Task: estimate the r2SCAN+U result for monoclinic SrFe4Am3O12 [No. 6].
Answer: mean Sr Bader volume 15.3 Å^3, mean Fe Bader volume 7.3 Å^3, mean Am Bader volume 16.3 Å^3 and mean O Bader volume 11.9 Å^3